DFT results

MgNi3O4 [#221], temperature: 300; Boltzmann equation in the hybrid HSE06 (remark: without scattering by spins); κ_L anisotropy (max/min) at 300 K from the HSE06 phonon BTE: 1.00